Calculations on a surface Pt atom (bonded to 9 Pt, and to C of the adsorbate; 0.2 Å above the adsorbate-free surface's top heavy atom) beside intact adsorbed pyridine on bare Pt(111) (coverage 0.94 per nm²) with PBEsol ΔSCF on r²SCAN+rVV10 geometries (remark: its lab check passed, but had no case like this) yield a Pt 4f7/2 core-level binding energy (CLBE, Fermi-level reference, aligned to one measured peak) of 71.23 eV and a Pt 4f7/2 binding energy shift relative to the substrate peak of 0.17 eV.